First-principles data

* MoCr8 in I4/mmm, (101) surface, 8.1 Å film: LDA calculated electronic band gap 0.00 eV
* ordered GaSe0.625S0.375 in P3m1, tin incorporated on the gallium sublattice (Sn(Ga)) (site 2 of 8), site fraction 1/24: r2SCAN+D3(BJ) a-axis length 3.716 Å, length of lattice vector c 31.73 Å, mean dopant–neighbour distance over the 4 closest atoms 2.638 Å, ΔV/V (per-atom volumes) 1.288 %
* lanthanum zirconium oxide in Fd-3m, titanium incorporated on the zirconium sublattice (Ti(Zr)), site fraction 1/8: vdW-DF3-opt1 calculated largest energy gap near the Fermi level 3.421 eV, calculated HOMO-LUMO energy gap ΔEHL 3.421 eV
* Pb3S2Se in Immm, (100) surface, 4.2 Å film: r²SCAN electron affinity (EA) 3.00 eV